a-InGaZnO4 model prepared by cooling at 270 K/ps, Ga atom (bonded to 4 O; 3.69 Å from the defect) at interstitial H (charge -1; as H on metal; nearest metals Zn at 1.6 Å, Zn at 1.8 Å, In at 2.7 Å, Zn at 3.2 Å and Zn at 3.6 Å) by HSE06 on r²SCAN geometries (remark: such values missed their lab check; a learned potential made the glass; the structure isn't a minimum in HSE06; usually not the lowest form at this charge) -> ⁷¹Ga NMR quadrupolar coupling parameter C_Q 18.5 MHz